{"formula": "monoclinic Co3 Mn2 Ni3 Pt4", "sg": "P2/m, no. 10", "case": "biaxially strained by +4.5% in the (001) plane, cell otherwise fixed", "xc": "DFT (PBEsol)", "density of states within about 0.4 eV of the Fermi energy [states/eV per atom]": 1.275, "degree of spin polarisation around E_F [%]": -41.73, "largest single-site spin moment (m_max) [Bohr magnetons]": 3.525, "strain energy [meV/atom]": 61.25, "direction-averaged in-plane stress σ_ip (positive for tension) [GPa]": 16.47}